First-principles data

Calculations on LaNi4Pt (Cmmm) with MACE-MPA-0 (machine-learned potential) yield a bulk elastic modulus of 140 GPa.
Calculations on a N atom occupying a C lattice site in AuC2Hf4S (P-6m2) (1 out of 8) with r2SCAN meta-GGA yield an a-axis length of 3.325 Å, a c-axis length of 13.01 Å, an avg. dopant–NN distance (6 neighbors) of 2.285 Å and a lattice volume change on a per-atom basis of -0.477 %.
Calculations on a neutral Ta vacancy in ordered Ta0.5Nb0.5N (P-3m1) (relative to the pure elements, supercell of 36 atoms) with MS-PBEl (remark: doubtful: it includes the strain energy of another functional's geometry) yield a defect formation energy of 2.50 eV.
Calculations on a (0 1 0) slab of CuMnSe3Sr (P2_1/m) (t_film = 5.9 Å) with DFT (PBEsol) yield a theoretical bandgap of 0.00 eV.